Simulation summary

WZr$_{2}$Si$_{2}$ (P4/mbm) / DFT-PBEsol (remark: without LO-TO splitting) / maximum zone-center phonon frequency (no LO-TO splitting): 450 cm-1
Al$_{2}$PdFe (P4/mmm) / DFT-PBEsol (remark: without LO-TO splitting) / maximum zone-center phonon frequency (no LO-TO splitting): 427 cm-1
Fe2Al (P-3m1) / MACE-MPA-0 (machine-learned potential) (remark: without LO-TO splitting) / maximum zone-center phonon frequency (no LO-TO splitting): 320 cm-1
In$_{3}$PtY$_{4}$ (P4/mmm) / PET-OMAD-S (machine-learned potential) (remark: without LO-TO splitting) / maximum zone-center phonon frequency (no LO-TO splitting): 171 cm-1
TiAg$_{2}$MgSe$_{4}$ (I$\bar{4}$) / DFT-PBEsol (remark: without LO-TO splitting) / maximum zone-center phonon frequency (no LO-TO splitting): 318 cm-1
Co4PdNi (P3m1) / PET-OMat-S (machine-learned potential) (remark: without LO-TO splitting) / maximum zone-center phonon frequency (no LO-TO splitting): 281 cm-1
ZnPdTi$_{2}$ (I4/mmm) / PET-MAD-S 1.6 (machine-learned potential) (remark: without LO-TO splitting) / maximum zone-center phonon frequency (no LO-TO splitting): 289 cm-1
LaScNi2Si2 (P-3m1) / DFT-PBEsol (remark: without LO-TO splitting) / maximum zone-center phonon frequency (no LO-TO splitting): 345 cm-1
NbTa$_{4}$Ge$_{3}$ (I4/mcm) / SevenNet-l3i5 (machine-learned potential) (remark: without LO-TO splitting) / maximum zone-center phonon frequency (no LO-TO splitting): 333 cm-1
Hf$_{2}$Y$_{2}$N$_{3}$ (C2/m) / SevenNet-0 (machine-learned potential) (remark: without LO-TO splitting) / maximum zone-center phonon frequency (no LO-TO splitting): 492 cm-1
Pb$_{2}$CsCl$_{5}$ (Immm) / PET-OMAD-S+D3(BJ) (machine-learned potential) (remark: without LO-TO splitting) / maximum zone-center phonon frequency (no LO-TO splitting): 237 cm-1
TaVSi (Pnma) / DFT-PBEsol (remark: without LO-TO splitting) / maximum zone-center phonon frequency (no LO-TO splitting): 474 cm-1
La3GeS2 (Immm) / DFT-PBEsol (remark: without LO-TO splitting) / maximum zone-center phonon frequency (no LO-TO splitting): 234 cm-1
In$_{2}$Rh$_{3}$Mg (Cmmm) / PET-OMAD-S (machine-learned potential) (remark: without LO-TO splitting) / maximum zone-center phonon frequency (no LO-TO splitting): 291 cm-1
YSc2Sb3 (I4/mmm) / DFT-PBEsol (remark: without LO-TO splitting) / maximum zone-center phonon frequency (no LO-TO splitting): 214 cm-1
Ag$_{7}$Pd$_{2}$ (P$\bar{3}$1m) / EAM (force field) (remark: without LO-TO splitting) / maximum zone-center phonon frequency (no LO-TO splitting): 167 cm-1
ScFeCo2Sb2 (Pmn21) / MACE-MPA-0 (machine-learned potential) (remark: without LO-TO splitting) / maximum zone-center phonon frequency (no LO-TO splitting): 233 cm-1
Al$_{2}$Zn$_{3}$Pd$_{2}$ (C2/m) / PET-OMat-S (machine-learned potential) (remark: without LO-TO splitting) / maximum zone-center phonon frequency (no LO-TO splitting): 341 cm-1
BiIn$_{5}$ (R32) / DFT-PBEsol (remark: without LO-TO splitting) / maximum zone-center phonon frequency (no LO-TO splitting): 100 cm-1
NiPt$_{2}$Mg$_{8}$ (C2/m) / MACE-MPA-0 (machine-learned potential) (remark: without LO-TO splitting) / maximum zone-center phonon frequency (no LO-TO splitting): 289 cm-1
CaMg2S3 (Immm) / PET-OMat-S (machine-learned potential) (remark: without LO-TO splitting) / maximum zone-center phonon frequency (no LO-TO splitting): 315 cm-1
Ag$_{4}$Pd$_{5}$ (I4/mmm) / DFT-PBEsol (remark: without LO-TO splitting) / maximum zone-center phonon frequency (no LO-TO splitting): 188 cm-1
Ti$_{2}$CoSi$_{2}$ (P4/mbm) / DFT-PBEsol (remark: without LO-TO splitting) / maximum zone-center phonon frequency (no LO-TO splitting): 481 cm-1
Pd$_{2}$CoFe (I4/mmm) / DFT-PBEsol (remark: without LO-TO splitting) / maximum zone-center phonon frequency (no LO-TO splitting): 247 cm-1
In$_{3}$SeF$_{7}$ (P3m1) / rVV10 (remark: without LO-TO splitting) / maximum zone-center phonon frequency (no LO-TO splitting): 417 cm-1
Pt$_{4}$Ru$_{5}$ (I4/mmm) / DFT-PBEsol (remark: without LO-TO splitting) / maximum zone-center phonon frequency (no LO-TO splitting): 242 cm-1
Sn$_{2}$AgLa$_{2}$ (P4/mbm) / PET-OMat-S (machine-learned potential) (remark: without LO-TO splitting) / maximum zone-center phonon frequency (no LO-TO splitting): 159 cm-1
PtCoFe (Imm2) / DFT-PBEsol (remark: without LO-TO splitting) / maximum zone-center phonon frequency (no LO-TO splitting): 243 cm-1
SnIn$_{6}$Au$_{2}$ (P$\bar{3}$m1) / SevenNet-0 (machine-learned potential) (remark: without LO-TO splitting) / maximum zone-center phonon frequency (no LO-TO splitting): 100 cm-1
Mo$_{2}$W$_{3}$Ta$_{2}$ (R$\bar{3}$m) / PET-OMat-S (machine-learned potential) (remark: without LO-TO splitting) / maximum zone-center phonon frequency (no LO-TO splitting): 238 cm-1
WFr$_{2}$Br$_{6}$ (Fm$\bar{3}$m) / DFT-PBEsol (remark: without LO-TO splitting) / maximum zone-center phonon frequency (no LO-TO splitting): 208 cm-1
nickel digermanide (NiGe$_{2}$) (Fm$\bar{3}$m) / MACE-MPA-0 (machine-learned potential) (remark: without LO-TO splitting) / maximum zone-center phonon frequency (no LO-TO splitting): 192 cm-1